Calculated properties

r2SCAN run on Y3Se (space group C2/m) finished: DOS within ~0.4 eV of E_F = 1.163 states/eV per atom
LDA run on molybdenum diphosphide (MoP2) (space group Cmc2_1), In incorporated on the Mo sublattice (In_Mo), In doping level: 25% finished: DOS within ~0.4 eV of E_F = 0.283 states/eV per atom
HSE06 run on Ba2SrLaRuZnO8 (space group Amm2) finished: largest single-site spin moment (m_max) = 2.098 μB
PBEsol+DMFT run on Ni8P (space group I4/mmm) finished: largest screened d-shell local moment in the paramagnetic phase = 0.193 μB, largest unscreened (instantaneous) d-shell local moment = 1.029 μB, ratio of the quasiparticle effective mass to the band mass = 1.826
PBEsol run on Rb6Te5Se (space group P31m) finished: Γ-point frequency of the computational cell's topmost phonon branch = 201.9 cm^-1
TPSS run on Ag12Sn2BiSb (space group I4/mmm) finished: DOS within ~0.4 eV of E_F = 0.285 states/eV per atom
PBEsol run on LaPt2Ge (space group Pnma) (remark: without LO-TO splitting) finished: highest optical phonon frequency at Γ = 226 cm^-1
r2SCAN run on Sr2O5I (space group C2), (100) surface, 9.1-Å-thick slab finished: DOS within ~0.2 eV of E_F = 0.562 states/eV per atom